When tetragonal Ga2Rh3V (space group P4/mmm) is calculated with SevenNet-l3i5 (machine-learned potential), the G_H is 43.39 GPa, the Hill Young's modulus E_H is 121.3 GPa, the C11 is 261.2 GPa, the C12 is 160.9 GPa, the C13 is 170.3 GPa and the C33 is 254.7 GPa.

When monoclinic Ga3AlS6 (space group Cm) is calculated with PBEsol, the G_H is 18.28 GPa, the Hill Young's modulus E_H is 45.65 GPa, the highest Γ-point phonon frequency of the simulation cell is 497.3 cm⁻¹, the alloy formation enthalpy from the I41md parent compounds Ga2S3 and Al2S3 is 1.507 meV per atom, the Hill-averaged Poisson ratio is 0.249 and the polycrystalline longitudinal sound velocity is 4.304 km/s.

We ran PET-MAD-S 1.6 (machine-learned potential) on monoclinic Ga3Al3Ag2Ca2 (space group C2) and found that its G_H is 35.84 GPa, its Hill Young's modulus E_H is 90.99 GPa, its highest Γ-point phonon frequency of the simulation cell is 294.4 cm⁻¹, its alloy formation enthalpy from the I4mm parent compounds CaAgGa3 and CaAgAl3 is -50.06 meV per atom, its Hill-averaged Poisson ratio is 0.269 and its polycrystalline longitudinal sound velocity is 4.824 km/s.

When monoclinic InCuSrSe3 (space group P21/m) is calculated with PET-MAD-S 1.6+D3(BJ) (machine-learned potential), the G_H is 27.51 GPa, the Hill Young's modulus E_H is 70.13 GPa, the Hill-averaged Poisson ratio is 0.275, the polycrystalline longitudinal sound velocity is 3.903 km/s, the S-wave velocity of the polycrystalline material is 2.175 km/s and the Debye temperature Θ_D from the average sound velocity is 250.2 K.

We ran SevenNet-l3i5+D3(BJ) (machine-learned potential) on MgCd2Cl6 (space group C2/m) and found that its G_H is 10.53 GPa, its Hill Young's modulus E_H is 27.06 GPa and its Hill-averaged Poisson ratio is 0.285.

We ran MACE-MPA-0+D3(BJ) (machine-learned potential) on Ca2PbI6 (space group P-31m) and found that its G_H is 5.59 GPa, its Hill Young's modulus E_H is 14.57 GPa, its C11 is 30.22 GPa, its C12 is 10.30 GPa, its C13 is 6.47 GPa and its C33 is 13.88 GPa.

We ran PET-OMat-S+D3(BJ) (machine-learned potential) on rhombohedral GeSbSe3 (space group R-3) and found that its G_H is 15.72 GPa, its Hill Young's modulus E_H is 40.18 GPa, its C11 is 69.85 GPa, its C12 is 22.82 GPa, its C13 is 16.31 GPa and its C33 is 36.55 GPa.

We ran PET-OMAD-S (machine-learned potential) on tetragonal Zn5TiZr4 (space group P4/mmm) and found that its G_H is 34.15 GPa, its Hill Young's modulus E_H is 93.02 GPa, its C11 is 126.7 GPa, its C12 is 102.6 GPa, its C13 is 106.0 GPa and its C33 is 127.1 GPa.

We ran MACE-MPA-0+D3(BJ) (machine-learned potential) on Li4TeSeO8 (space group P2221) and found that its G_H is 42.22 GPa, its Hill Young's modulus E_H is 108.3 GPa, its highest Γ-point phonon frequency of the simulation cell is 731.1 cm⁻¹, its alloy formation enthalpy from the P4122 parent compounds Li2TeO4 and Li2SeO4 is 6.442 meV per atom, its Hill-averaged Poisson ratio is 0.282 and its polycrystalline longitudinal sound velocity is 5.802 km/s.

When trigonal Zn4SeTe3 (space group P3m1) is calculated with PET-MAD-S 1.6 (machine-learned potential), the G_H is 25.33 GPa, the Hill Young's modulus E_H is 64.94 GPa, the C11 is 85.00 GPa, the C12 is 34.72 GPa, the C13 is 26.61 GPa and the C33 is 100.8 GPa.

We ran MACE-MPA-0 (machine-learned potential) on La4Ru4SnGeSi2 (space group I4mm) and found that its G_H is 34.67 GPa, its Hill Young's modulus E_H is 86.08 GPa, its highest Γ-point phonon frequency of the simulation cell is 304.8 cm⁻¹, its alloy formation enthalpy from the P4mm parent compounds La2Ru2GeSi and La2Ru2SnSi is 6.885 meV per atom, its Hill-averaged Poisson ratio is 0.241 and its polycrystalline longitudinal sound velocity is 3.721 km/s.

We ran LDA on trigonal FeMgRb2H6 (space group P-3m1) and found that its G_H is 14.64 GPa, its Hill Young's modulus E_H is 36.69 GPa, its C11 is 42.72 GPa, its C12 is 16.48 GPa, its C13 is -1.76 GPa and its C33 is 123.8 GPa.

When monoclinic AuAg3Sb4Te4 (space group Cm) is calculated with PET-OMat-S (machine-learned potential), the G_H is 14.01 GPa, the Hill Young's modulus E_H is 36.11 GPa, the highest Γ-point phonon frequency of the simulation cell is 167.6 cm⁻¹, the alloy formation enthalpy from the C2/m parent compounds AgSbTe and AuSbTe is 2.366 meV per atom, the Hill-averaged Poisson ratio is 0.289 and the polycrystalline longitudinal sound velocity is 2.567 km/s.

We ran PET-OMat-S (machine-learned potential) on tetragonal Ir4RuW5 (space group P4/mmm) and found that its G_H is 168.4 GPa, its Hill Young's modulus E_H is 429.7 GPa, its C11 is 622.4 GPa, its C12 is 102.7 GPa, its C13 is 223.7 GPa and its C33 is 527.9 GPa.

When Ba3ZrFe2O9 (space group P-3m1) is calculated with PBEsol, the G_H is 90.74 GPa, the Hill Young's modulus E_H is 228.0 GPa, the C11 is 283.4 GPa, the C12 is 96.05 GPa, the C13 is 86.53 GPa and the C33 is 297.8 GPa.

We ran PBEsol on CaZrAsPO8 (space group Cm) and found that its G_H is 36.33 GPa, its Hill Young's modulus E_H is 90.77 GPa, its highest Γ-point phonon frequency of the simulation cell is 1136 cm⁻¹, its alloy formation enthalpy from the C2/m parent compounds CaZrP2O8 and CaZrAs2O8 is 4.633 meV per atom, its Hill-averaged Poisson ratio is 0.249 and its polycrystalline longitudinal sound velocity is 5.426 km/s.